Simulation summary

We ran rev-vdW-DF2 on Si(OEt)4 adsorbed on bare RuAl(110) (adsorbed as the whole molecule, 1.00 per square nanometre) (remark: the same calculation in r2SCAN+rVV10 missed its lab check; at best metastable, as a reacted form is lower in r2SCAN+rVV10) and found that its Ead (negative values indicate attraction to the surface) is -1.90 eV.
We ran optB88-vdW//rev-vdW-DF2 on AlFI₂* → AlI₂* + F* on Al/Co-terminated CoAl(110) (remark: the same calculation in rev-vdW-DF2 missed its lab check; the barrier may be too low, as DFT didn't follow the whole path) and found that its apparent activation energy relative to the gas-phase reactant is -1.55 eV.
We ran PBEsol ΔSCF on r²SCAN+rVV10 geometries on a surface O atom (bonded to H and Si, and to Ga of the adsorbate; donating an H bond to O; 0.1 Å below the adsorbate-free surface's top heavy atom) beside the adsorbed product of the step O-GaEt2* + H2O → O-GaEt(OH)* + C2H6 (earlier: GaEt3 binds at O-H and loses Et as C2H6) on α-cristobalite SiO₂(101) surface with 4.9 single silanol groups per nm² (surface coverage 0.61 nm⁻²) (remark: its lab check passed, but had no case like this; the product may have lower forms) and found that its BE(O 1s) relative to E_vac of the surface prior to adsorption (single-line experimental calibration) is 539.38 eV and its O 1s binding energy shift relative to the substrate peak is 1.43 eV.
We ran r²SCAN+rVV10 on initially bare Ir(111), after adsorbing 7.9 Cl per nm² (0.76 nm² cell) and found that its mean net atomic charge (Bader) before modification, surface Ir that gains 1 added Cl neighbours is -0.07 e, its ⟨q_Bader⟩ after modification, surface Ir coordinated by 1 added Cl is 0.14 e, its average initial length of the Ir–Ir back bonds left unbroken by the modification, for surface Ir atoms that bond to 1 added Cl is 2.699 angstrom and its average backbond length to Ir after the modification for surface Ir bound to 1 of the added Cl (intact backbonds only) is 2.700 angstrom.
We ran GGA-PBEsol on oxygen vacancy in TaN(001)/a-Al₂O₃/TaN(001) stack (+4.8 O/nm²) (d = 2.0 Å from the electrode's outermost plane, interface 2, 1 Al + 1 Ta coordination, 8.0×10¹³ cm^-2) (remark: one site in one model; only metastable here; includes a wider rearrangement of the stack; not checked against measurements) and found that its defect formation energy for electrons exchanged with the electrode Fermi level, with respect to O₂ molecules is 5.66 eV, its reaction energy for O scavenging from this site by the electrode, interstitial incorporation in its interior (negative = exothermic) is 5.41 eV and its E(O moved to nearer interface) − E(O at this site) is 2.56 eV.
We ran r²SCAN+rVV10 on a slab model of the tetragonal Hf₀.₅Zr₀.₅O₂ (001) surface (P42/nmc, free-standing, 6 cation layers) (indexed on a 3.6 × 3.6 × 5.2 Å cell, Hf and Zr in alternate planes, in-plane lattice relaxed, with areas as cut, bare) (remark: not checked against measurements; the film left that phase as it relaxed, and what it became depends on the search) and found that its average bond length in cation layer 1 from the surface (averaged over both surfaces) is 2.068 angstrom, its average bond length in cation layer 2 from the surface (averaged over both surfaces) is 2.119 angstrom and its average bond length in cation layer 3 from the surface (averaged over both surfaces) is 2.132 angstrom.
When antipolar orthorhombic (Pbca) ZrO₂ doped with 6.25 cat.% Gd, charge-compensated by oxygen vacancies on 1.56% of the O sites (film constrained in plane to the (111) net of the polar phase, biaxially strained by -3%, own lowest-energy orientation, alloy modeled by one Zr₃₀Gd₂O₆₃ SQS) is calculated with r²SCAN+rVV10, the Q_Bader(Gd), mean is 2.19 e, the Q_Bader(Zr), mean is 2.68 e and the Q_Bader(O), mean is -1.34 e.
We ran GGA-PBEsol on polar orthorhombic (Pca21) ZrO2 with La on 12.5% of the cation sites and compensating vacancies on 3.12% of the O sites, with the dopants filling adjacent cation planes in turn, normal to the polar phase's a axis (stress-free, Zr28La4O62 cell) (remark: not checked against measurements; a more distorted form of the stress-free polar phase is lower) and found that its unit-cell dimension a is 5.286 angstrom, its lattice constant b is 5.135 angstrom and its lattice parameter c is 5.136 angstrom.
When a Ga atom (neighbours O at 1.89, 1.94, 1.97 and 1.97 Å; H at 1.69 Å; nearest metal In at 3.00 Å; 1.69 Å from the defect) at an O vacancy holding one H (charge +1; as H on metal; the missing O was bonded to 2 In, 1 Ga and 1 Zn; nearest metals Ga at 2.0 Å, In at 2.3 Å, Zn at 2.3 Å, In at 2.4 Å and Zn at 3.3 Å) in non-crystalline InGaZnO₄ is calculated with HSE06 on r²SCAN geometries (remark: such values missed their lab check; a learned potential made the glass), the nuclear quadrupole coupling constant C_Q of ⁷¹Ga is -8.3 MHz and the quadrupole asymmetry parameter η is 0.68.
When an O vacancy with 2 N in place of 2 O beside it near the interface of amorphous SiO₂ on amorphous InGaZnO₄ (1.2 Å into the a-InGaZnO₄ from interface 2) is calculated with r²SCAN (remark: one site in one model; one charge is only metastable; the same calculation in HSE06 missed its lab check), the (0/-1) charge transition level above the VBM of amorphous InGaZnO₄ is 2.55 eV.
We ran PBEsol + Kubo-Greenwood on randomly placed Ni vacancies in NiAl (Pm-3m) (11.8 per 100 lattice sites, or 24% of the Ni sites, atoms at rest, averaged over directions) (remark: not checked against measurements) and found that its residual resistivity ρ0 is 37.8 uOhm cm and its residual electrical resistivity normalized by defect concentration is 3.2 μΩ cm per % of sites.
When the V_Ti–F complex in cubic titanium nitride (Fm-3m) (F uptake from HF with H₂ evolution, at a site bordered by 3 Ti and 4 N, counting the cost of creating the vacancy by moving one Ti to its elemental phase) is calculated with r²SCAN (remark: not checked against measurements), the E_sol (no ZPE) is 6.27 eV and the E_sol (with ZPE) is 6.23 eV.
We ran rev-vdW-DF2 on SiHI* → SiI* + H* on Ni/Si-terminated NiSi(111) (remark: this method missed its lab check; the saddle has no imaginary mode on a rigid slab) and found that its energy barrier for the surface reaction from the adsorbed initial state is 0.50 eV.
When the reaction SiCl3N(CH3)2* → SiCl2N(CH3)2* + Cl* on Si-terminated C49-TiSi2(021) (axes a < c < b) is calculated with RPBE//rev-vdW-DF2 (remark: the reactant is unbound in this method, so this means little), the energy barrier for the surface reaction from the adsorbed initial state is 1.10 eV.
We ran HSE06 on r²SCAN geometries on an O atom (bonded to 2 In, 1 Ga and 1 Zn; to 1 In, 1 Ga and 1 Zn without the defect; 3.67 Å from the defect) at interstitial H (charge -1; as a hydroxyl; nearest metals Ga at 2.4 Å, In at 2.8 Å, In at 2.9 Å, In at 3.1 Å and Ga at 3.1 Å) in amorphous In-Ga-Zn oxide (In:Ga:Zn = 3:2:1) (remark: such values missed their lab check; a learned potential made the glass; metals trap two of the electrons, and in HSE06 such forms are almost never as stable as charge +1; includes a lasting rearrangement of the glass) and found that its C_Q(¹⁷O) is 2.59 MHz.
We ran r²SCAN on Cr at an interstitial site (Crᵢ) in monoclinic zirconia and found that its Q_Bader(Cr), q = +5 is 2.08 e, its Q_Bader(Cr), q = +4 is 1.93 e, its Q_Bader(Cr), q = +3 is 1.74 e, its Q_Bader(Cr), q = +2 is 1.39 e, its Q_Bader(Cr), q = +1 is 1.13 e and its Q_Bader(Cr), q = 0 is 0.97 e.
We ran optB88-vdW//rev-vdW-DF2 on the reaction CCHCHCCHC* → CCHCHC* + CHC* on Ru(0001) precovered with 9.8 O per nm² (1.02 nm² cell) (remark: not checked against measurements) and found that its energy of reaction with all species adsorbed separately is 0.51 eV.
When gaseous CFI3 (name: fluorotriiodomethane) is calculated with binary-encounter-Bethe (BEB) theory on Hartree-Fock orbitals with an ωB97M-V threshold (remark: not checked against measurements), the total electron impact ionisation cross-section at 70 eV is 17.0 Å², the total electron impact ionisation cross-section at 100 eV is 15.9 Å², the total electron impact ionisation cross-section at 200 eV is 11.9 Å², the total electron impact ionisation cross-section at 500 eV is 6.75 Å² and the total electron impact ionisation cross-section at 1000 eV is 4.03 Å².
When W at the Sb position (W_Sb) in rhombohedral antimony telluride (R-3m) (μi = μi(pure element) for every species) is calculated with r²SCAN+rVV10 with HSE06 band edges (remark: an unsure finite-size correction; not checked against measurements), the ΔHf (EF = E_VBM + Eg/2) is 1.47 eV and the energetically most favorable charge state, Fermi level halfway between VBM and CBM is 0.00 e.
We ran PBEsol on HSE06 geometries on Cu on Si's site in Si2N2O (Cmc21) (charge -1, spin 1, about C1 symmetry, nucleus: Si with 1 O at 1.59 Å and 3 N at 1.74 Å, 3.06 Å from the atom with the most spin) and found that its integrated spin magnetization in the atom's Voronoi volume is 0.008 electrons.
When the reaction Mo(CO)6 → Mo(CO)5* + CO* on bare Mo(110) (1.12 nm² cell, gas at 10 Pa) is calculated with transition-state theory on r²SCAN+rVV10 (remark: this method missed its lab check on sticking probabilities; a higher saddle may lie on the way; the adsorbed molecule has a nearly broken bond), the log10(net TOF / s⁻¹) at 150 °C, without competing reactions is 4.2, the log10(net TOF / s⁻¹) at 250 °C, without competing reactions is 4.1, the log10(net TOF / s⁻¹) at 350 °C, without competing reactions is 4.1 and the log10(net TOF / s⁻¹) at 450 °C, without competing reactions is 4.0.
We ran DD-r²SCAN on Ta at an interstitial site (Taᵢ) in 4H-silicon carbide (M_tot = 1 μ_B at q = +2, M_tot = 0 μ_B at q = +1) (remark: such values missed their lab check) and found that its relaxation energy in charge state +2, from the equilibrium geometry of charge state +1 is 0.33 eV, its Huang–Rhys factor S for relaxation in charge state +2 from the geometry of charge state +1 is 7.9, its ħω_eff, charge state q = +2, along the +2/+1 configuration coordinate is 34 meV, its relaxation energy in charge state +1, from the equilibrium geometry of charge state +2 is 0.34 eV, its Huang–Rhys factor S for relaxation in charge state +1 from the geometry of charge state +2 is 7.8 and its ħω_eff, charge state q = +1, along the +2/+1 configuration coordinate is 35 meV.
When an In atom (neighbours O at 2.08, 2.10, 2.10, 2.16, 2.22 and 2.48 Å; nearest metal In at 3.20 Å) in amorphous In-Ga-Zn oxide (In:Ga:Zn = 1:2:1) (defect-free, quenched sample 4) is calculated with r²SCAN (remark: not checked against measurements; a learned potential made the glass), the initial-state In 1s core-level shift (CLS) from the mean In binding energy in the defect-free film is -0.37 eV.
We ran HSE on N on As's site next to a vacancy of As in zinc-blende GaAs (F-43m) (charge 0, spin 1/2, about C1 symmetry, nucleus: As with 4 Ga at 2.44 to 2.56 Å, 2.56 Å from the atom with the most spin) (remark: this charge is never the stable one) and found that its integrated spin magnetization in the atom's Voronoi volume is 0.074 electrons, its net s-electron spin within the atom's projector augmented-wave sphere is 0.008 electrons, its atomic p spin population ρp (PAW sphere) is 0.033 electrons and its d-orbital spin population in the atom's PAW sphere is 0.001 electrons.
We ran PBEsol on r²SCAN geometries on solute Mn atoms in cubic scandium trialuminide (Pm-3m) (rich limits from the elemental reference phases or the onset of spontaneous vacancy formation, neglecting secondary compound phases) (remark: the same calculation in r2SCAN missed its lab check) and found that its activation energy for Al-vacancy-mediated diffusion at equilibrium under Al-rich conditions, referenced to the most stable site is 3.39 eV and its Sc-rich equilibrium activation enthalpy of diffusion via V_Al, with its most stable site as the zero of energy is 2.34 eV.
When water attack facilitated by H₃PO₄(aq) on the SiN_x model cluster Si(NH₂)₂F-N(SiH₃)₂ with rupture of the Si–N bond (3 additional explicit water molecules, 1 M etchant, associative mechanism) is calculated with ωB97M-V/SMD//B3LYP-D4 (remark: this method missed its lab check; in ωB97M-V/SMD it lies below a neighboring minimum, so is no barrier from that side), the relative Gibbs energy of TS2 (hydrogen transfer, 25 °C, separated reactants as zero) is 5.4 kJ mol⁻¹ and the ΔG(TS5) vs. separated reactants (H transfer, 25 °C) is -51.9 kJ mol⁻¹.
We ran HSE on interstitial P in rutile TiO2 (P42/mnm) (with the pure elements as reservoirs) (remark: a lower state may be missing; an unsure finite-size correction; not checked against measurements) and found that its ΔHf (EF = E_VBM + Eg/2) is -5.97 eV, its energetically most favorable charge state, Fermi level halfway between VBM and CBM is 5 e and its formation energy at the VBM for charge state +5 is -14.49 eV.
When the reaction Ta(CH3C(CH2)CH3)(CH3)3Cl* → Ta(CH3)3Cl* + CH3C(CH2)CH3* on Al-terminated Al3Ta(110) is calculated with RPBE//rev-vdW-DF2 (remark: this method puts whole depositions too far uphill), the energy of reaction with all species adsorbed separately is -1.47 eV.
We ran r²SCAN + defect scattering theory on orthorhombic lutetium monosilicide (Cmcm) (remark: not checked against measurements) and found that its Δρ0 per at.% excess Lu, Si-vacancy-compensated, dilute limit is 122 uOhm cm.
We ran HSE on Mo at the Al position (Mo_Al) in YAG (YAG) (substitutional site 16a, coordination number 6 with O ligands, mean bond length at the site 1.92 Å) (remark: this charge state isn't settled) and found that its shortest Mo–O bond length, q = 0 is 2.08 angstrom, its Mo off-site displacement, q = 0 is 0.00 angstrom, its shortest Mo–O bond length, q = -1 is 2.09 angstrom and its Mo off-site displacement, q = -1 is 0.15 angstrom.
We ran rev-vdW-DF2//r²SCAN+rVV10 on the reaction Ga* + 3 F* + 3 C2H6(g) → Ga vacancy + Ga(C2H5)3(g) + 3 HF(g) at a top Ga atom (originally bonded to 3 F and 2 O) on fluorinated β-Ga₂O₃(010) with 11.6×10¹⁴ F/cm² (1.37 nm² surface cell) (remark: r2SCAN+rVV10 missed its lab check on which materials etch; the surface is metastable, as it has a lower form) and found that its overall reaction energy per removed atom is 6.97 eV.
When a rearranged form of amorphous Al2O3 with OH, after adsorbing 1.8 HF per nm² (1.11 nm² cell) is calculated with r²SCAN+rVV10 (remark: a rebuilt layer, which a real surface needn't reach; from a provisional projection; one patch of a glass that a learned potential made), the pre-modification mean ICOHP of the back bonds to Al that survive, at surface O that becomes bonded to 1 added H is -4.74 eV and the mean ICOHP of the intact O–Al back bonds after modification, for surface O bonded to 1 added H is -5.31 eV.